[r2SCAN with semicore states] amorphous InGaZnO4 of low density (4.75 g/cm³), O atom (bonded to 3 In at 2.04 to 2.13 Å) (the lower in coupling of 2 such), defect-free, quenched sample 4 (remark: such values missed their lab check; a learned potential made the glass; the sign means little, as η is near 1): ¹⁷O quadrupole coupling constant (C_Q) = -3.34 MHz